Computed values

Compound; Space group; Case; Method; CBM depth below vacuum [eV]
In2AsSb; I-42d; (110) surface, 6.7 Å film; PBEsol; 4.54